formula  space group  system  theory  remark  defect formation enthalpy ΔH_f [eV]
GaAlSe3  #161  neutral point defect Ga_Al, 30-site supercell, all Δμ = 0 relative to the elemental phases  WC  doubtful: it includes the strain energy of another functional's geometry  1.1